{"compound": "angelellite (Fe₄O₃(AsO₄)₂)", "method": "r²SCAN+U", "calculated electronic band gap [eV]": 2.2}
{"compound": "strontium cobalt vanadate", "space_group": "#110", "method": "r²SCAN+U", "calculated electronic band gap [eV]": 2.8}